Task: estimate the r²SCAN result for (110) cleavage with H occupying interstitial sites on the fracture plane in copper (Cu) (space group Fm$\bar{3}$m, No. 225) (2.77 H per nm² or 1 per 4 primitive cells of the plane, neutral cell, cut between atomic planes 1.26 Å apart, with H on the relaxed surface after cleaving).
Answer: vacuum work function (of the face with H) 4.74 eV

Q: What does LDA on rescaled PBEsol geometries give for the (20$\bar{2}$3) surface of ruthenium (Ru) (space group P6$_3$/mmc, No. 194) (unreconstructed, terrace ending in a close pair of planes, vicinal to (10-11), second lowest-energy edge termination in PBEsol, whose least coordinated atom is Ru with 7 neighbours) (remark: not checked against measurements)?
A: The vacuum work function is 5.06 eV.
In experiments on Ru (hcp, P63/mmc), the work function is 4.71 eV (298 K).